First-principles data

compound & system & functional & remark & result \\
\hline
amorphous InGaZnO4 cooled from the melt at 3 K/ps & Zn atom (bonded to 4 O at 1.97 to 2.02 Å), pristine, quenched model 4 & HSE06 on r²SCAN geometries & such values missed their lab check; a learned potential made the glass & QCC C_Q for Zn-67 25.0 MHz \\
amorphous In-Ga-Zn-O (In:Ga:Zn = 5:1:6) & Zn atom (bonded to 4 O; 2.78 Å from the defect) at an O vacancy (charge +2; the missing O was bonded to 1 In, 1 Ga and 2 Zn; nearest metals Zn at 2.0 Å, Ga at 2.1 Å, In at 2.3 Å, Zn at 2.8 Å and Zn at 3.0 Å) & LAK on r²SCAN geometries & such values missed their lab check; a learned potential made the glass & QCC C_Q for Zn-67 22.8 MHz \\
amorphous oxide of Ga and Zn in the atomic ratio 2:1 & Zn atom (bonded to 4 O; 3.23 Å from the defect) at an O vacancy holding one H (charge -1; as H on metal; the missing O was bonded to 2 Ga and 1 Zn; nearest metals Ga at 1.4 Å, Zn at 1.5 Å, Ga at 2.1 Å, Zn at 3.1 Å and Ga at 3.3 Å) & r²SCAN & such values missed their lab check; a learned potential made the glass; metals trap two of the electrons, and in HSE06 such forms are almost never as stable as charge +1 & QCC C_Q for Zn-67 24.8 MHz; electric field gradient asymmetry parameter 0.63 \\
amorphous oxide of In and Zn in the atomic ratio 1:1 & Zn atom (bonded to 4 O at 1.98 to 2.16 Å), pristine, quenched model 3 & HSE06 on r²SCAN geometries & such values missed their lab check; a learned potential made the glass & QCC C_Q for Zn-67 13.6 MHz \\
amorphous In-Ga-Zn-O (In:Ga:Zn = 2:1:2) & Zn atom (bonded to 4 O at 1.95 to 2.20 Å), pristine, quenched model 3 & LAK on r²SCAN geometries & such values missed their lab check; a learned potential made the glass & QCC C_Q for Zn-67 28.3 MHz \\
amorphous oxide of In and Zn in the atomic ratio 1:5 & Zn atom (bonded to 4 O; 3.33 Å from the defect) at an O vacancy (charge 0; the missing O was bonded to 1 In and 3 Zn; nearest metals Zn at 1.7 Å, Zn at 1.8 Å, Zn at 2.1 Å, In at 2.2 Å and Zn at 2.9 Å) & HSE06 on r²SCAN geometries & such values missed their lab check; a learned potential made the glass; it may ionize in a larger cell & QCC C_Q for Zn-67 30.2 MHz \\
amorphous In-Ga-Zn-O (In:Ga:Zn = 1:1:4) & Zn atom (bonded to 3 O; to 4 O without the defect; 1.70 Å from the defect) at an O vacancy (charge 0; the missing O was bonded to 1 Ga and 2 Zn; nearest metals Ga at 1.5 Å, Zn at 1.7 Å, Zn at 1.7 Å, Zn at 3.4 Å and Zn at 3.4 Å) & r²SCAN & such values missed their lab check; a learned potential made the glass & QCC C_Q for Zn-67 -20.0 MHz; electric field gradient asymmetry parameter 0.35 \\
amorphous oxide of Ga and Zn in the atomic ratio 5:1 & Zn atom (bonded to 4 O at 1.91 to 2.06 Å), pristine, quenched model 2 & LAK on r²SCAN geometries & such values missed their lab check; a learned potential made the glass & QCC C_Q for Zn-67 -24.8 MHz \\
amorphous In-Ga-Zn-O (In:Ga:Zn = 1:3:2) & Zn atom (neighbours O at 1.90, 1.92, 1.93 and 2.14 Å; nearest metal Zn at 2.84 Å; 2.73 Å from the defect) at interstitial H (charge +1; as a hydroxyl; nearest metals Ga at 2.5 Å, Zn at 2.7 Å, In at 2.8 Å, Ga at 3.4 Å and Ga at 3.4 Å) & LAK on r²SCAN geometries & such values missed their lab check; a learned potential made the glass & QCC C_Q for Zn-67 30.3 MHz; electric field gradient asymmetry parameter 0.59 \\
amorphous oxide of In and Zn in the atomic ratio 2:1 & Zn atom (bonded to 4 O; 2.76 Å from the defect) (the lower in coupling of 2 such) at an O vacancy holding two H (charge +2; as one H on metal and a hydroxyl; the missing O was bonded to 2 In and 2 Zn; nearest metals In at 2.0 Å, Zn at 2.1 Å, In at 2.7 Å, Zn at 3.3 Å and Zn at 3.4 Å) & HSE06 on r²SCAN geometries & such values missed their lab check; a learned potential made the glass & QCC C_Q for Zn-67 -33.8 MHz \\
amorphous In-Ga-Zn-O (In:Ga:Zn = 3:1:2) & Zn atom (bonded to 4 O at 1.94 to 2.00 Å) (the lower in coupling of 2 such), pristine, quenched model 2 & HSE06 on r²SCAN geometries & such values missed their lab check; a learned potential made the glass & QCC C_Q for Zn-67 6.2 MHz \\
amorphous In-Ga-Zn-O (In:Ga:Zn = 1:1:2) & Zn atom (bonded to 4 O; 3.95 Å from the defect) at an O vacancy (charge 0; the missing O was bonded to 2 Ga and 1 Zn; nearest metals Ga at 1.5 Å, Ga at 1.8 Å, Ga at 3.2 Å, Zn at 3.3 Å and Zn at 3.4 Å) & r²SCAN & such values missed their lab check; a learned potential made the glass; includes a lasting rearrangement of the glass & QCC C_Q for Zn-67 -16.9 MHz; electric field gradient asymmetry parameter 0.55 \\